Simulation summary

Formula	Space group	System	Theory	Remark	Result
near-interface Si dangling bond backed by three O, SiO₂ on Si(001)	-	3.1 Å into the amorphous SiO2 from interface 1, total charge 0, reaction: Si• + HCl → Si-Cl + H	HSE06 + transition-state theory with a kT/h prefactor	one path at one site in one model; not checked against measurements	log10 of the ZPE-corrected forward rate constant in s⁻¹ at 125 °C 8.1; log10 of the ZPE-corrected forward rate constant in s⁻¹ at 400 °C 10.3; log10 kr (s⁻¹, ZPE-corrected, T = 125 °C) 1.7; log10 kr (s⁻¹, ZPE-corrected, T = 400 °C) 6.5
hydroxylated α-Al₂O₃(0001) with a bridging OH density of 15.3 nm⁻²	-	band of the bend of CH bonded to two C and Ru (the 4th highest in wavenumber of 5 such; 2 modes per cell) at the reacting site after the step O-H* + Ru(EtCp)2 → O-Ru(EtCp)* + EtCpH, 1.4 nm² cell	rev-vdW-DF2	not checked against measurements; the product may have lower forms	IR band intensity per simulation cell (electric field along the surface normal) 5.1 km/mol
(0001) face of wurtzite-structure ZnO after hydroxylation, carrying 5.6 OH bridges per nm²	-	surface Zn atom (bonded to 4 O, and to F of the adsorbate; 1.1 Å below the adsorbate-free surface's top heavy atom) beside reacted ClF3 (split into ClF2 (on O and Zn) and F (on Zn)), coverage 0.92 per nm²	r2SCAN on r2SCAN+rVV10 geometries	the slab has an unscreened polarization field; other products may be lower	ground-state Bader charge of Zn 1.35 e; Bader charge of Zn with the core hole (hole charge included) 1.94 e
aqueous cleavage of the Si-O bond of SiF-O at a corner of the cube Si8O12, whose other corners bear H (a cluster model of SiO2) by F⁻	-	3 further explicit waters, etchant at 1 mol/L, associative path	ωB97M-V/SMD//B3LYP-D4	this method missed its lab check	electronic energy ΔE of the prereaction complex referenced to the free reactants -25.0 kJ mol⁻¹; electronic energy of TS1 (Si–F bond formation) relative to the isolated reactants -23.8 kJ mol⁻¹; adduct-intermediate electronic energy measured from the reactants at infinite separation -58.1 kJ mol⁻¹; Eel(TS2, Si–O cleavage) − Eel(separated reactants) -4.5 kJ mol⁻¹; electronic energy of the post-reactive complex measured from the reactants at infinite separation -72.9 kJ mol⁻¹
non-crystalline SrTiO₃	-	reaction Sr-O + H2 → Sr-H + H-O of one molecule with one Sr-O bond, at one 2.36 Å bond picked as typical, with the attacked Sr bonded to 8 O, and the leaving O to 1 Ti and 3 Sr at angles of 102°, 110° and 118° to the bond	r2SCAN+rVV10	barely checked against measurements; a learned potential made the glass; other bonds change too; probably about 0.2 eV too low, to judge by coupled cluster on molecules; the search is unsure in glasses with a metal; reducing the cations instead may be far more favourable; includes the molecule's move from another atom, where it may react more easily; the attacked bond doesn't fully break	transition-state energy above the molecule's lowest state beside the bond 1.63 eV
amorphous HfO₂ surface at a coverage of 6.7 OH per nm²	-	C atom (in C9H17N2Zr; bonded to 3 H and N; C-N 1.46 Å; one of 3 alike) of the adsorbed product of the step O-H* + ZrCp(NMe2)3 → O-Zr(C5H5)(NMe2)2* + HNMe2, coverage 0.84 per nm²	PBEsol ΔSCF on r2SCAN+rVV10 geometries	not checked against measurements; one small patch, and a learned potential made the glass; the product may have lower forms	C 1s core-level shift relative to C bonded to 3 H and N in gas-phase ZrCp(NMe2)3 -1.21 eV
a-InGaZnO₄ (low density, 5.24 g/cc)	-	O atom (bonded to 2 Ga; 2.61 Å from the defect) at an O vacancy holding one H (charge -1; as H on metal; the missing O was bonded to 1 In, 1 Ga and 1 Zn; nearest metals Ga at 1.5 Å, Zn at 1.7 Å, In at 2.3 Å, Zn at 3.0 Å and Zn at 3.3 Å)	r2SCAN	not checked against measurements; a learned potential made the glass; it may ionize in a larger cell; metals trap two of the electrons, and in HSE06 such forms are almost never as stable as charge +1; without the cell's charged background, about 0.2 eV higher per unit of positive charge; with the core hole its sign may differ	O 1s binding energy shift in the initial-state approximation, relative to the O mean in the pristine film -0.77 eV; initial-state oxygen 1s core-electron binding energy minus that of the same atom without the defect -0.04 eV
Pt2Si	I4/mmm	free-standing 0.46 nm diameter [110] nanowire, 6 atoms per repeat, as Pt4Si2, 300 K, current along the wire	r2SCAN	not checked against measurements; partly reconstructed from the ideal cut; another spin state competes	conductance in the ballistic limit (Fermi energy shifted by -0.2 eV) 1.18 G₀; conductance in the ballistic limit (Fermi energy shifted by -0.1 eV) 1.91 G₀; conductance in the ballistic limit (Fermi energy shifted by +0.1 eV) 2.79 G₀; conductance in the ballistic limit (Fermi energy shifted by +0.2 eV) 2.83 G₀
monoclinic zirconia	-	Nb-on-Zr substitution (Nb_{Zr}), charge -1, spin 1, about C1 symmetry, nucleus: Zr with 7 O at 2.05 to 2.29 Å, 3.43 Å from the atom with the most spin	HSE06	hardly checked against measurements for such a metal; the isotropic part is numerically unsure by about 3 MHz; the isotropic part lacks core polarization	⁹¹Zr Fermi contact term A_iso -2.65 MHz
Co deposition on an Co(0001) substrate by thermal ALD with sequential exposures to CoCl₂ and then B₂H₆	-	doses: 10 Pa for 2 s then 100 Pa for 10 s, with 5 s purges	a mean-field microkinetic model on RPBE//rev-vdW-DF2 (worse than guessing on published processes)	this model missed its lab check; growth may be false or begin too cold, as the functionals may put it too far downhill; saturation is unsure, as dense layers rebuild the surface; unlimited, CVD-like growth from an endless supply of gas; growth counts as unlimited only by its amount, and may be saturated	net growth per cycle (GPC) of Co at 200 °C 36 atoms/nm²; net growth per cycle (GPC) of Co at 300 °C 39 atoms/nm²; net growth per cycle (GPC) of Co at 400 °C 39 atoms/nm²
atomic H adsorbed on Al-terminated θ-CuAl2(001) precovered with 10.9 H per nm²	-	1.83 nm² cell	rev-vdW-DF2	this method missed its lab check on clean surfaces; the clean surface's cell may differ in width	adsorption energy penalty vs. the clean surface (positive = weaker binding) 0.21 eV
adsorbate-free InP(110)	-	etch step *PH2 + *PH → *P + PH3(g) (PH3 forming from PH2 and a neighbouring PH; once the site has reacted with 3 HF), 1.47 nm² cell	HSE06-D3(BJ)//r2SCAN+rVV10	not checked against measurements; a higher saddle may lie on the way; the initial surface may have a lower form; the reference surface relaxed to a lower form; the saddle covers only a later part of the step; the saddle covers only part of the step	reverse reaction barrier with the products still adsorbed 0.40 eV
the aqueous equilibrium [Mn(CH2N5)(H2O)5]⁺ + CH2N5⁻ ⇌ [Mn(CH2N5)2(H2O)4] + H2O	-	ligand, in any protonation state: 5-aminotetrazolate	ωB97M-V/C-PCM//B3LYP-D4 with no outer waters	the same calculation in ωB97M-V/SMD missed its lab check	base-10 logarithm of the binding constant K at 25 °C 5.2
diamond cubic Si	Fd-3m	N on Si's site next to interstitial C, net spin 0 μB at charge +1 and 1 μB at charge 0	HSE06	the carrier changes its orbital on the way; such barriers missed their lab check, and real ones can be far lower	hole capture barrier Eb (classical, CCD, initial charge state q = 0) 0.07 eV; Marcus activation energy for hole capture by the defect in charge state 0 0.07 eV
pristine tungsten (110) substrate	-	surface W atom (bonded to 10 W, and to F and C of the adsorbate; 0.1 Å above the adsorbate-free surface's top heavy atom) beside reacted CF2 (split into CF (on W) and F (on W)), coverage 0.88 per nm²	PBEsol ΔSCF on r2SCAN+rVV10 geometries	its lab check passed, but had no case like this; other products may be lower	W 4f7/2 core-level binding energy relative to EF (calibrated against one experimental peak) 31.51 eV; XPS chemical shift of W 4f7/2 from the substrate component 0.12 eV
sinoite (disilicon dinitride oxide)	-	complex of an Al-on-Si substitution and an O antisite on the N site (Al_{Si}–O_{N}), charge +1, spin 1/2, about C1 symmetry, nucleus: Si with 1 O at 1.61 Å and 3 N at 1.70 to 1.78 Å, 1.78 Å from the atom with the most spin	PBEsol on HSE06 geometries	the isotropic part lacks core polarization	²⁹Si Fermi contact term 14.6 MHz; axial spin-dipolar term b of the ²⁹Si A-tensor (A∥ = a_iso + 2b) 0.10 MHz
Ir(CH₂CHCH₂)(CO)₃ on Ir(211) with 2.2 preadsorbed CH₂CHCH₂ per nm²	-	1.82 nm² cell	RPBE//rev-vdW-DF2	the same calculation in rev-vdW-DF2 missed its lab check on clean surfaces; it may split as it lands	adsorption energy, with more negative values meaning stronger binding -0.72 eV
W(CH₃)₆ + CH₃ → W(CH₂)(CH₃)₅ + CH₄ (abstraction, gas phase)	-	-	ωB97M-V//ωB97X-D3(BJ)	-	Eckart transmission coefficient for the highest-energy transition state at 100 °C 5.4; Eckart transmission coefficient for the highest-energy transition state at 200 °C 2.7; Eckart transmission coefficient for the highest-energy transition state at 300 °C 2; Eckart transmission coefficient for the highest-energy transition state at 400 °C 1.6
alpha-quartz GeO2	P3121	F on O's site next to a vacancy of O, in its lowest form at each charge	HSE06	not checked against measurements	ΔE_form at ε_vol = -1.5% (hydrostatic), q = -1, EF at VBM -59 meV; ΔE_form at ε_vol = +1.5% (hydrostatic), q = -1, EF at VBM 60 meV; ΔE_form (-2% biaxial strain, (001) plane, q = -1, EF at VBM) -122 meV; ΔE_form (+2% biaxial strain, (001) plane, q = -1, EF at VBM) 98 meV; change in defect formation energy at -1% strain under uniaxial stress along [100] for charge state -1, most favorable orientation, Fermi level at the VBM -27 meV; change in defect formation energy at +1% strain under uniaxial stress along [100] for charge state -1, most favorable orientation, Fermi level at the VBM 0 meV
reaction SiH3Cl* → SiH3* + Cl* on Ni-terminated δ-Ni2Si(100) (axes b < a < c) precovered with 5.7 Cl per nm²	-	1.05 nm² cell	rev-vdW-DF2	not checked against measurements; the layer rearranges into a higher form than its reference, and a lower one may exist	ΔE of reaction with adsorbates at infinite separation -0.09 eV
In-Ga-Zn oxide (amorphous, 10:1:1 metal atomic ratio)	-	O atom (neighbours In at 2.09 Å (which has 5 O), In at 2.13 Å (5 O), In at 2.22 Å (6 O), In at 2.60 Å (6 O)), defect-free, quenched sample 6, 1 eV broadening, energy scale calibrated to ZnO's measured peak	r2SCAN with half a core hole	not checked against measurements; a learned potential made the glass	peak absorption cross section at the oxygen K edge (1st peak out of 3) 0.83 Mb; O K-edge absorption cross section at the 2nd of 3 peaks 1.02 Mb; O K-edge XAS peak height (absolute cross section, 3rd of 3 peaks) 1.22 Mb
α-cristobalite SiO2(101) with 4.9 single silanols per nm²	-	reaction O-Zr(C5H5)(NMe2)2* + H2 → O-ZrH(C5H5)(NMe2)* + HNMe2 (co-reactant's ligand exchange; following O-H* + ZrCp(NMe2)3 → O-Zr(C5H5)(NMe2)2* + HNMe2; the grafted Zr is bonded to one O of the surface), 1.63 nm² cell	r2SCAN+rVV10	not checked against measurements; includes a rearrangement after desorption; other bonds change too	desorption energy of the gas-phase product -0.27 eV
the reaction SiCl4* → SiCl3* + Cl* on Si-terminated TaSi2(10-12) precovered with 15.7 F per nm²	-	1.53 nm² cell	harmonic transition-state theory on optB88-vdW//rev-vdW-DF2	the same calculation in rev-vdW-DF2 missed its lab check on clean surfaces' barriers; the layer has a lower arrangement that the search missed; the barrier may be far too high, as the path may not begin at the reactant's lowest pose; the surface itself rearranges; counts from the reactant's rearranged layer; the top may be too high, as its layer is in a higher form than the reactant's; the search may have missed a lower arrangement of the layer; may include a further rebuilding of the surface; may be too fast, as any rise to the separated fragments isn't counted	log10 of the probability of reaction per impinging gas molecule at 300 °C, provided the layer does not block it -17.8
hexagonal titanium diboride	P6/mmm, No. 191	bound Cl–vacancy pair, with the vacancy on the Ti site,	r2SCAN+rVV10 on rescaled r2SCAN geometries	not checked against measurements	base-10 logarithm of the number of vacancies per host atom needed to bind half of the chlorine atoms at 100 °C -94.3; base-10 logarithm of the number of vacancies per host atom needed to bind half of the chlorine atoms at 400 °C -52.9; base-10 logarithm of the number of vacancies per host atom needed to bind half of the chlorine atoms at 800 °C -33.7